DFT results

compound  space group  system  functional  remark  energy of substitution [eV]
PtPd₂Ni₅Ge₈  Pm, monoclinic  Ru_Pd (next to 6 Ge, 2 Ni and 2 Pt), 1 in 4  WC  doubtful: it includes the strain energy of another functional's geometry  0.45
Na₂TlSbI₆  R3, rhombohedral  Pb_Na (site 1 of 2), 1 in 8  r2SCAN+rVV10  doubtful: it includes the strain energy of another functional's geometry  2.64
Pb₇STe₆  C2/m, monoclinic  Sn_Pb (site 4 of 4), 1 in 21  r²SCAN  -  0.51
Cr3Si-type V₃Au  -  Hf_V, 1 in 24  SevenNet-0 (machine-learned potential)  -  -0.17
Ti₄W₄C₅  R3m, rhombohedral  B_C (site 2 of 3), 1 in 10  vdW-DF2  -  0.39
Hf₂RuRh  Fm3̄m, cubic  Fe_Rh, 1 in 8  MS-PBEl  doubtful: it includes the strain energy of another functional's geometry  0.88
PtZn2Al  P63/mmc  Sn substituting for Al, 1 in 8  PET-MAD-S 1.6 (machine-learned potential)  -  1.35
stibnite Sb₂S₃  Pnma, orthorhombic  B_Sb (3-fold site), 1 in 24  rev-vdW-DF2  doubtful: it includes the strain energy of another functional's geometry  0.35
stannite-type Cu₂ZnSiTe₄  -  Be_Si, 1 in 5  GGA-PBEsol  doubtful  -0.40
Ga3AlAs4  R3m  Pb substituting for Al (site 2 of 2), 1 in 6  GGA-PBEsol  doubtful: it relaxed to a cell whose proportions differ from the given one's by over 8%  2.00
NiCuIn₃  P3m1, trigonal  Zn_In (next to 3 Cu, 6 In and 2 Ni), 1 in 18  HSE  -  -0.10
MgC₂  P4₂/mnm, tetragonal  Sn_Mg, 1 in 8  DFT-LDA  doubtful: it includes the strain energy of another functional's geometry  4.06
MnCoGe  P6₃/mmc, hexagonal  Ru_Co, 1 in 12  GGA-PBEsol  -  0.44
Sc₃In₂Al  P4/mmm, tetragonal  Ge_In, 1 in 8  LAK  doubtful: it includes the strain energy of another functional's geometry  0.21
AlB2-type HfB₂  -  W_Hf, 1 in 8  r2SCAN+SOC  -  2.93
MnIrCoGe  F4̄3m, cubic  Ag_Ir, 1 in 8  GGA-PBEsol  -  1.97